formula	space group	method	remark	result
HfMn2	R-3m	DFT-r2SCAN	-	net spin moment 0.71 μ_B/atom
GaAu$_2$Mg	P6$_3$/mmc	DFT-r2SCAN	metallic, and in good metals electrons carry most of the heat	κ$_{el}$ at room temperature from the Wiedemann–Franz relation 85 W/m·K; B/G 2.65; longitudinal elastic wave velocity (v$_l$) 3.79 km s⁻¹; transverse acoustic velocity 1.90 km s⁻¹; average sound speed v$_{avg}$ 2.13 km s⁻¹; Debye temperature 242 K; minimum lattice thermal conductivity κ$_{min}$ 0.61 W/m·K